Computed values

When the band of the antisymmetric Ru-C stretch of C bonded to O and Ru (mixed with the torsion of OH bonded to Si; one mode per cell) at the reacting site after the step Ru(chd)(CO)3 → Ru(chd)(CO)2* + CO (chd = 1,3-cyclohexadiene) on low-cristobalite SiO₂(101) (single-silanol coverage: 4.9 nm⁻²) (cell area 1.6 nm²) is calculated with PBEsol (remark: not checked against measurements; the product may have lower forms), the IR intensity per cell with the field normal to the surface is 0.3 km/mol.
When the band of the Si-Cl stretch of Cl bonded to Si (one mode per cell) at the reacting site before the step Cl* + H* → HCl(g) (with one atom from each of two neighbouring top atoms that aren't dimerised (SiH-Cl and SiH-H); each site atom also has an outer H) on otherwise H-covered Si(001)-2×1 (2.4 nm² cell) is calculated with PBEsol (remark: not checked against measurements; rough, from few k-points), the I_IR per cell (in-plane, x + y) is 8.0 km/mol.